DFT results

formula & system & method & remark & longest Cl-Si bond length in the adsorbate [Å] & adsorbate Si–H bond length [Å] \\
\hline
SiHCl3 adsorbed on Si-terminated NbSi2(10-12) precovered with 13.7 Si per nm² & 1.53 nm² cell & rev-vdW-DF2 & the layer has a lower arrangement that the search missed & 2.05 & 1.48 \\